Simulation summary

We ran r2SCAN on In3Pb7O2 in No. 65 and found that its crystal density is 9.692 g cm⁻³, its mean nearest-neighbour distance is 2.737 Å, its a-axis length is 5.063 Å, its unit-cell parameter b is 24.42 Å, its unit cell dimension c is 5.063 Å and its first-shell ⟨d⟩ at the Pb site is 2.515 Å.
We ran PBEsol on YInS2 in No. 67 and found that its crystal density is 5.185 g cm⁻³, its mean nearest-neighbour distance is 2.868 Å, its a-axis length is 6.904 Å, its unit-cell parameter b is 14.31 Å, its unit cell dimension c is 3.473 Å and its mean distance d_avg of the 2 nearest atoms from the Y site is 2.861 Å.
We ran r2SCAN on L12 GaFe3 (uniaxial strain ε = +1% along [110]) and found that its crystal density is 8.145 g cm⁻³, its mean nearest-neighbour distance is 2.568 Å, its shortest bond length from Fe to its first coordination sphere is 2.568 Å, its longest Fe–X distance (X = first-shell neighbor) is 2.600 Å and its strain averaged over the two transverse directions is -0.390 %.
We ran r2SCAN on Pt3RhIrLa in No. 74 and found that its crystal density is 15.51 g cm⁻³, its mean nearest-neighbour distance is 2.737 Å, its a-axis length is 8.702 Å, its unit-cell parameter b is 9.394 Å, its unit cell dimension c is 5.340 Å and its mean distance d_avg of the 8 nearest atoms from the Ir site is 2.668 Å.